monoclinic VCrMnSe$_{4}$ (Cm, monoclinic)
functional: r2SCAN meta-GGA
cell volume per atom: 20.3 Å³/atom

monoclinic AcLiTeO$_{5}$ (C2/c, monoclinic)
functional: HSE06 hybrid DFT
calculated bandgap energy: 4.55 eV